According to DD-RSH-CAM, the Ca_Nb defect in zeta-Nb2O5 has a classical electron capture barrier for charge state -2 of 0.05 eV.